Computed values

InAl5N6 [Cm], -1.5% uniaxial strain along [100], other dimensions held by DFT (PBEsol) (remark: doubtful) → reciprocal of the direction-averaged inverse hole effective mass 0.915 m_0